compound; space group; case; functional; remark; result
Ru3Ir5; No. 119; -; r²SCAN; -; "rigidity modulus 245 GPa; elastic modulus 600 GPa"
LuPt2Cu3; No. 191; (10-10) surface plane; r2SCAN+rVV10; -; vacuum work function 3.71 eV
Ta4C3; No. 160; -; r²SCAN; -; incompressibility 299 GPa
α-HfW2O8; -; (100) surface plane; r²SCAN; -; ionisation energy 8.57 eV
CaTe2O5; No. 14; -; an optimally tuned hybrid (PBE-based); -; "tuned short-range Fock exchange fraction α 28.2 %; WF spread Ω for the orbital used to tune the hybrid 0.98 Å²"
LaPtAl4; No. 63; -; r2SCAN+rVV10; -; "crystal density 6.30 g/cm³; decomposition energy ΔE_d (compound minus competing phases) 34 meV per atom; cohesive energy E_c 5.00 eV atom⁻¹; total DOS at the Fermi energy 0.33 per eV per atom"
AgPS; Pnma; interstitial H; r2SCAN, against HSE06's band edges; -; "donor level below the CBM 0.32 eV; trap depth of the deepest defect level, relative to the nearest band edge 0.32 eV; acceptor ionization energy 0.57 eV; formation energy of H_i⁺ at the VBM 1.09 eV"
CsYZnTe3; No. 63; (010) surface plane; the study of adsorption in HSE06 (starting from r2SCAN+rVV10's structures); at this coverage; energy of hydrogen adsorption with the Heyd–Scuseria–Ernzerhof (HSE06) functional 1.76 eV
Fe7Al3; No. 123; -; r²SCAN; -; E_f -0.17 eV atom⁻¹
NbNiSi; No. 62; -; r²SCAN; -; "Wulff-averaged surface energy 2.525 J/m2; fractional area of the dominant set of symmetry-equivalent faces on the Wulff polyhedron 33 %; particle flatness (Wulff model) 1; elongation of the equilibrium crystal shape 1.03; equilibrium morphology sphericity 0.95; formation energy ΔE_f for a 5 nm crystallite -0.490 eV atom⁻¹"
Sc17VB36; R-3m; (01-12) surface; r²SCAN; -; surface formation energy 2.46 J/m2
K4Zn3F10; No. 139; -; r2SCAN+rVV10; -; "rigidity modulus 32 GPa; elastic modulus 83 GPa"
Zn2Si2SbAs3; C2; (10-1) surface; r²SCAN; -; surface formation energy 0.75 J/m2
Zn2GeS4; No. 121; -; r²SCAN; -; incompressibility 48 GPa
ordered In0.875Al0.125As; No. 216; -; HSE06+D3; -; magnetic moment 0.00 μB per atom
AgHg3Cl8; P-1; -; r2SCAN+rVV10; -; incompressibility 19 GPa
TaSb3O8; No. 7; -; r²SCAN; -; "crystal density 7.00 g/cm³; decomposition energy ΔE_d (compound minus competing phases) -1 meV per atom; cohesive energy E_c 5.15 eV atom⁻¹"
CaY2Ga6; P6/mmm; (10-11) surface; r²SCAN; -; vacuum work function 3.53 eV
MgSc2Si2O8; No. 14; -; r²SCAN; -; "crystal density 3.25 g/cm³; decomposition energy ΔE_d (compound minus competing phases) 29 meV per atom; cohesive energy E_c 6.57 eV atom⁻¹"
CaHf2OsIr2; No. 164; -; r²SCAN; -; incompressibility 176 GPa
SrFeTeO6; C2; -; HSE06; -; atomic volume 13.6 Å³ per atom
KAg2Te2; No. 139; (104) surface plane; r2SCAN+rVV10; -; surface formation energy 0.38 J/m2
Ag2MgSiTe4; No. 82; H interstitial defect (H(i)); r2SCAN+rVV10, against HSE06's band edges; -; "donor level below the CBM 1.04 eV; acceptor ionization energy 0.73 eV; trap depth of the deepest defect level, relative to the nearest band edge 0.73 eV; formation energy of H_i⁺ at the VBM 0.99 eV"
Sb8Se3S9; P-1; -; r2SCAN+rVV10; -; "crystal density 4.91 g/cm³; decomposition energy ΔE_d (compound minus competing phases) 4 meV per atom; cohesive energy E_c 3.22 eV atom⁻¹"